Computed values

interstitial C atom close to the interface between SiO₂ and 4H-SiC(1-100), 0.1 Å into the amorphous SiO2 from interface 1, bonded to 1 C + 1 O + 1 Si at charge +2, bonded to 1 C + 3 Si at charge -2 / HSE06 (remark: one site in one model; this method missed its lab check) / isotropic C-13 hyperfine parameter of the atom with the largest spin population, charge +1 108.8 MHz